Computed values

formula; system; theory; remark; Si 2p3/2 binding energy (referenced to the vacuum level of the adsorbate-free surface, calibrated to one measured line) [eV]; Si 2p3/2 CLS relative to the substrate component [eV]
a-SiO₂ terminated by OSi(CH3)3 (2.1 nm⁻²) and OH (2.1 nm⁻²); "surface Si atom (bonded to O and 2 C, and to O of the adsorbate; 1.9 Å below the adsorbate-free surface's top heavy atom) beside reacted benzaldehyde (turned into C8H9O (with CH3 from the slab, on Si)), surface coverage 0.69 nm⁻²"; PBEsol ΔSCF on r²SCAN+rVV10 geometries; "its lab check passed, but had no case like this; one small patch, and a learned potential made the glass; the surface is metastable, as it has a lower form; other products may be lower"; 106.37; -1.76